According to r²SCAN, hexagonal AgYSi [P-62m] has a 4d-projected local density of states at the Fermi level per eV per yttrium atom of 0.24, a 4d-projected local density of states at the Fermi level per eV per silver atom of 0.021 and a 3p-projected local density of states at the Fermi level per eV per silicon atom of 0.10.

At the HSE06 level, monoclinic MoPb2RbF8 [P2/m] shows a calculated minimum direct energy gap of 3.49 eV.